Simulation summary

[ωB97M-V//ωB97X-D3(BJ)] gaseous SiCl3(iPr-amd), name: trichloro(N,N'-diisopropylacetamidinato)silane: C(2p) character of the attached electron's orbital at the anion's equilibrium geometry = 48 %, N(2p) character of the attached electron's orbital at the anion's equilibrium geometry = 24 %, H(1s) character of the attached electron's orbital at the anion's equilibrium geometry = 6 %, Si(3p) character of the attached electron's orbital at the anion's equilibrium geometry = 6 %, C(2s) character of the attached electron's orbital at the anion's equilibrium geometry = 6 %, weight of the relaxed anion's excess-electron orbital outside the span of the occupied free-atom shells = 6 %